Calculated properties

When SbVO4 [I41/a] is calculated with r2SCAN+rVV10, the E_form is -2.03 eV/atom.

When Sr2Sc2O5 [C2/m] is calculated with r²SCAN, the E_form is -3.42 eV/atom.

We ran r2SCAN+rVV10 on Zr6C3O2 [C2/m] (remark: doubtful: it includes the strain energy of another functional's geometry) and found that its E_form is -1.76 eV/atom.

When Ti6AlCdP [P-62c] is calculated with PET-OMat-S (machine-learned potential), the E_form is -0.41 eV/atom.